Calculated properties

Task: estimate the SevenNet-0 (machine-learned potential) result for TiNbAu (P4/nmm).
Answer: lowest Γ-point phonon frequency excluding acoustic modes (imaginary reported as negative) 50.96 cm⁻¹

Q: What does r2SCAN meta-GGA give for In4AlN2Sb3 (R3m) (on the lattice of In4AlN2As3)?
A: The lowest Γ-point phonon frequency excluding acoustic modes (imaginary reported as negative) is -26.37 cm⁻¹.

Task: estimate the r2SCAN meta-GGA result for Ni2CuAl (I4/mmm) (+1% biaxial strain in the (001) plane, other dimensions held).
Answer: lowest Γ-point phonon frequency excluding acoustic modes (imaginary reported as negative) 190.9 cm⁻¹

Q: What does Stillinger-Weber (force field) give for Hg2Zn4Se4TeS (Cm, monoclinic)?
A: The lowest Γ-point phonon frequency excluding acoustic modes (imaginary reported as negative) is 46.57 cm⁻¹.

Task: estimate the r2SCAN meta-GGA result for AcCsTeSe (R3m, rhombohedral) (uniaxial [11-20] strain of -0.5%).
Answer: lowest Γ-point phonon frequency excluding acoustic modes (imaginary reported as negative) 45.95 cm⁻¹, relative permittivity ε_r (electronic contribution, averaged over directions) 4.781 and long-wavelength index of refraction (isotropic average) 2.187

Task: estimate the PET-OMat-S (machine-learned potential) result for VTi2SiC4 (P3m1).
Answer: lowest Γ-point phonon frequency excluding acoustic modes (imaginary reported as negative) 108.2 cm⁻¹

Q: What does GGA-PBEsol give for AlCu2Ba (R-3m, rhombohedral)?
A: The lowest Γ-point phonon frequency excluding acoustic modes (imaginary reported as negative) is 56.67 cm⁻¹.

Task: estimate the rVV10 result for MoSnS4 (Cm, monoclinic) (fixed SnMoSe4 cell).
Answer: lowest Γ-point phonon frequency excluding acoustic modes (imaginary reported as negative) 59.80 cm⁻¹

Task: estimate the GGA-PBEsol result for CdMg2O3 (P-6m2, hexagonal).
Answer: lowest Γ-point phonon frequency excluding acoustic modes (imaginary reported as negative) 72.45 cm⁻¹

Q: What does HSE06 hybrid DFT give for NiRhLu2 (P4/mmm, tetragonal)?
A: The lowest Γ-point phonon frequency excluding acoustic modes (imaginary reported as negative) is 67.31 cm⁻¹.

Q: What does r2SCAN meta-GGA give for SiC2N4 (Pn-3m, cubic)?
A: The lowest Γ-point phonon frequency excluding acoustic modes (imaginary reported as negative) is -65.79 cm⁻¹.

Q: What does LC-ωPBE give for ordered Ga0.4Sc0.6N (C2/m, monoclinic)?
A: The lowest Γ-point phonon frequency excluding acoustic modes (imaginary reported as negative) is -28.41 cm⁻¹.